Computed values

We ran LDA on rutile TiO2 with 2 Ga for Ti and 1 O vacancy in 8 formula units (lowest arrangement found, (110) film clamped to the lattice of MoO2, space group P1, the ideal rutile cell's axes a ≤ b) (remark: the same calculation in r2SCAN+rVV10 missed its lab check; for one orientation of the dopants; the cell is polar, so this may be a frozen ferroelectric's response; r2SCAN+rVV10 missed a lab check of how strain shifts anatase's soft mode; undoped rutile TiO2 comes out much too soft) and found that its soft-mode frequency along the a axis is 44 cm-1, its soft-mode wavenumber along b is 44 cm-1, its frequency of the c-polarised soft phonon is 170 cm-1, its ratio of the soft-mode dielectric strength to the ionic permittivity along a is 0.34, its soft-mode dielectric strength normalised to the sum over all polar phonons (E ∥ b) is 0.39 and its soft-mode fraction of the ionic dielectric tensor component ε_ion,cc is 0.11. When anatase TiO2 with 2 Te for Ti in 8 formula units (one quasi-random cell, stress-free, space group P-1, the ideal anatase cell's axes a ≤ b) is calculated with LDA (remark: the same calculation in r2SCAN+rVV10 missed its lab check), the soft-mode frequency along the a axis is 279 cm-1, the soft-mode wavenumber along b is 137 cm-1, the frequency of the c-polarised soft phonon is 116 cm-1, the ratio of the soft-mode dielectric strength to the ionic permittivity along a is 0.35, the soft-mode dielectric strength normalised to the sum over all polar phonons (E ∥ b) is 0.35 and the soft-mode fraction of the ionic dielectric tensor component ε_ion,cc is 0.21. When rutile TiO2 with 2 Ti replaced by Sc and 1 oxygen vacancy in a supercell of 8 formula units (lowest-energy config. found, fully strained (101) epi film on MoO2, SG P1, ideal rutile a, b, c axes) is calculated with PBEsol (remark: the same calculation in r2SCAN+rVV10 missed its lab check; r2SCAN+rVV10 missed a lab check of how strain shifts anatase's soft mode; undoped rutile TiO2 comes out much too soft), the soft-mode frequency along the a axis is 192 cm-1, the soft-mode wavenumber along b is 204 cm-1, the frequency of the c-polarised soft phonon is 251 cm-1, the ratio of the soft-mode dielectric strength to the ionic permittivity along a is 0.24, the soft-mode dielectric strength normalised to the sum over all polar phonons (E ∥ b) is 0.49 and the soft-mode fraction of the ionic dielectric tensor component ε_ion,cc is 0.21. We ran r²SCAN+rVV10 on the perovskite compound CaZrO3 ((001) film at +3% biaxial strain, space group Cc, pseudocubic axes a ≤ b) (remark: this method missed its lab check; r2SCAN+rVV10 missed a lab check of how strain shifts anatase's soft mode) and found that its soft-mode frequency along the a axis is 193 cm-1, its soft-mode wavenumber along b is 193 cm-1, its frequency of the c-polarised soft phonon is 252 cm-1, its ratio of the soft-mode dielectric strength to the ionic permittivity along a is 0.13, its soft-mode dielectric strength normalised to the sum over all polar phonons (E ∥ b) is 0.12 and its soft-mode fraction of the ionic dielectric tensor component ε_ion,cc is 0.30. We ran PBEsol on a (001) superlattice of rutile TiO2 and ZrO2 (5 and 1 cation planes in turn, stress-free, space group Cmcm, the ideal rutile cell's axes a ≤ b) (remark: the same calculation in r2SCAN+rVV10 missed its lab check; the rutile cell can't hold a distortion that may lower it; undoped rutile TiO2 comes out much too soft) and found that its soft-mode frequency along the a axis is 135 cm-1, its soft-mode wavenumber along b is 135 cm-1, its frequency of the c-polarised soft phonon is 24 cm-1, its ratio of the soft-mode dielectric strength to the ionic permittivity along a is 0.64, its soft-mode dielectric strength normalised to the sum over all polar phonons (E ∥ b) is 0.64 and its soft-mode fraction of the ionic dielectric tensor component ε_ion,cc is 0.91. When rutile TiO2 with 2 Ti replaced by Bi and 1 oxygen vacancy in a supercell of 8 formula units (lowest-energy arrangement identified, zero stress, space group Cm (No. 8), axes of the ideal rutile cell with a ≤ b) is calculated with PBEsol (remark: the same calculation in r2SCAN+rVV10 missed its lab check; the cell is polar, so this may be a frozen ferroelectric's response; undoped rutile TiO2 comes out much too soft), the soft-mode frequency along the a axis is 220 cm-1, the soft-mode wavenumber along b is 220 cm-1, the frequency of the c-polarised soft phonon is 123 cm-1, the ratio of the soft-mode dielectric strength to the ionic permittivity along a is 0.20, the soft-mode dielectric strength normalised to the sum over all polar phonons (E ∥ b) is 0.20 and the soft-mode fraction of the ionic dielectric tensor component ε_ion,cc is 0.18. We ran LDA on the perovskite compound LaAlO3 (C2/c phase, (110) film, biaxial strain of +2%, a ≤ b in pseudocubic notation) (remark: the same calculation in r2SCAN+rVV10 missed its lab check; r2SCAN+rVV10 missed a lab check of how strain shifts anatase's soft mode) and found that its soft-mode frequency along the a axis is 162 cm-1, its soft-mode wavenumber along b is 162 cm-1, its frequency of the c-polarised soft phonon is 162 cm-1, its ratio of the soft-mode dielectric strength to the ionic permittivity along a is 0.15, its soft-mode dielectric strength normalised to the sum over all polar phonons (E ∥ b) is 0.15 and its soft-mode fraction of the ionic dielectric tensor component ε_ion,cc is 0.60. We ran LDA on perovskite SrTiO3 with 1 Ti replaced by Zr in a supercell of 4 formula units (P1 phase, (001) film, biaxial strain of +2%, a ≤ b in pseudocubic notation) (remark: the same calculation in r2SCAN+rVV10 missed its lab check; for one orientation of the dopants; the cell is polar, so this may be a frozen ferroelectric's response; r2SCAN+rVV10 missed a lab check of how strain shifts anatase's soft mode; omits the quantum motion that keeps real SrTiO3 non-polar) and found that its soft-mode frequency along the a axis is 68 cm-1, its soft-mode wavenumber along b is 56 cm-1, its frequency of the c-polarised soft phonon is 113 cm-1, its ratio of the soft-mode dielectric strength to the ionic permittivity along a is 0.12, its soft-mode dielectric strength normalised to the sum over all polar phonons (E ∥ b) is 0.26 and its soft-mode fraction of the ionic dielectric tensor component ε_ion,cc is 0.26.